formula  symmetry  case  theory  remark  result
bare Ru(0001)  -  surface Ru atom (bonded to H and 9 Ru, and to S of the adsorbate; 0.1 Å above the adsorbate-free surface's top heavy atom) beside reacted PhSH (split into C6H5S (on Ru) and H (on Ru)), coverage 0.99 per nm²  r2SCAN on r2SCAN+rVV10 geometries  other products may be lower  Bader charge of Ru (ground state) 0.11 e; Bader charge of Ru (with the core hole, counting its charge) -0.19 e
bare Pt(111)  -  one impact of a neutral 4 eV Xe atom, incident at 45° from the normal, on a line that passes 1.31 Å from Pt at the top and 1.61 Å from Pt at the top, slab at 0 K, at the moment of the greatest force on the projectile  r2SCAN+rVV10 on r2SCAN geometries  not checked against measurements; one trajectory, not a mean  potential energy (relative to the slab at rest and the projectile far away) 1.17 eV
SiCl<sub>2</sub>/β-Si<sub>3</sub>N<sub>4</sub>(0001) with 6.0 NH<sub>2</sub> and 6.0 NH per nm²  -  coverage 0.67 per nm², reacted: SiNH2Cl2 (with NH2 from the surface, on Si)  RPBE-D3//r2SCAN+rVV10  not checked against measurements; other products may be lower  reactive adsorption energy from the gas (negative if exothermic) -1.73 eV
aqueous reaction of [Cu(H<sub>2</sub>O)<sub>4</sub>]⁺ with C<sub>2</sub>H<sub>4</sub>N<sub>4</sub> to form [Cu(C<sub>2</sub>H<sub>4</sub>N<sub>4</sub>)(H<sub>2</sub>O)<sub>2</sub>]⁺ and 2 H<sub>2</sub>O  -  ligand, in any protonation state: 3-amino-1,2,4-triazole  PBE0-D3(BJ)/SMD//B3LYP-D4 with no outer waters  the same calculation in ωB97M-V/SMD missed its lab check; the method's mean absolute error on like measurements is 8.8 log units  log10 of the binding constant at 25 °C 8.0
clean (001) surface of C54-TiSi<sub>2</sub>  -  MoOF4 adsorbed, 1.57 nm² supercell  r2SCAN+rVV10  not checked against measurements; a lower, reacted state exists; the slab has a lower form  molecular adsorption energy (negative if bound) -2.93 eV
gaseous SiMe(CF3)  -  name: methyl(trifluoromethyl)silicon  binary-encounter-Bethe (BEB) theory on Hartree-Fock orbitals with an ωB97M-V threshold  not checked against measurements  total electron-impact ionization cross section at 10 eV 0.125 Å²; total electron-impact ionization cross section at 12 eV 0.535 Å²; total electron-impact ionization cross section at 15 eV 1.20 Å²; total electron-impact ionization cross section at 20 eV 2.74 Å²; total electron-impact ionization cross section at 30 eV 5.81 Å²; total electron-impact ionization cross section at 50 eV 8.79 Å²
vitreous Si<sub>4</sub>O<sub>5</sub>N<sub>2</sub>  -  one NH3 molecule, lowest-energy solute site in one amorphous cell, centred 2.41 Å from the nearest atom of the solute-free host, minimum solute–host separation r(H–O) = 1.53 Å  rev-vdW-DF2 on r2SCAN+rVV10 geometries  not checked against measurements; a learned potential made the glass; bonds of the glass change  solution energy (from the free gas, negative if bound) -1.11 eV
complex of hydrogen with silicon-site phosphorus close to where SiO<sub>2</sub> meets (001)-oriented Si  -  3.7 Å deep in Si, measured from interface 1  DFT-HSE06  one site in one model; its depth differs with its charge; this method missed its lab check  isotropic Si-29 hyperfine coupling of the atom with the most spin (charge state +1) -340.9 MHz
a-InGaO (In:Ga = 2:1)  -  O atom (bonded to 2 In and 1 Ga at 1.85 to 2.12 Å), quenched structure 1, no defects  r2SCAN with semicore states  such values missed their lab check; a learned potential made the glass  quadrupole coupling C_Q of ¹⁷O 4.98 MHz
dissociative ionization of gas-phase MnO(OH)<sub>2</sub> by electron impact to give Mn(OH)<sub>2</sub>⁺ + O + 2e⁻  -  -  PBE0-D3(BJ)//ωB97X-D3(BJ)  not checked against measurements  thermochemical threshold energy at 0 K 12.15 eV
SiO2 on the polar faces of 4H-SiC  -  added Si atom (bonded to 4 Si at 2.15 to 2.16 Å; 6.4 Å into the 4H-SiC from the interface at the Si face (0001) of 4H-SiC) at Si on C's site (charge 0; 6.4 Å into the 4H-SiC from the interface at the Si face (0001) of 4H-SiC) in a stack  PBEsol ΔSCF on HSE06 geometries  atoms' shifts narrowly missed their lab check; one small model of the interface; the frozen core made Si's shifts 12% too large in test molecules  core-level Si 2p binding-energy shift (relative to the mean line inside the 4H-SiC without the defect) -2.83 eV; initial-state part of the Si 2p shift (relative to the mean line inside the 4H-SiC without the defect) -2.50 eV; final-state (screening) part of the Si 2p shift (relative to the mean line inside the 4H-SiC without the defect) -0.33 eV
CSi  P6<sub>3</sub>mc  F substituting for C at the Si-core basal-plane 90° Shockley partial, 4H polytype, Burgers vector 1/3⟨1-100⟩, line along ⟨11-20⟩, glide plane (0001), core structure: glide set, with the double-period reconstruction, one defect per 12.3 Å of line  DFT-r2SCAN  -  distance from F to its nearest atom (in the bulk, charge +1) 1.79 Å; Löwdin charge of F (in the bulk, charge +1) -0.42 e